Calculated properties

r2SCAN+rVV10 with HSE06 band edges run on Al(111) on a BaF₂(111) substrate, coincidence cell 2 (remark: this method failed a lab check: a barrier's change between two metals on one substrate) finished: electron Schottky barrier = 2.29 eV, hole Schottky barrier = 6.55 eV
r2SCAN+rVV10 with HSE06 band edges run on P41212 SiO2(001) on Fm-3m CaO(100) finished: band offset VBM(SiO₂) − VBM(CaO) = -0.352 eV, band offset CBM(SiO₂) − CBM(CaO) = 1.89 eV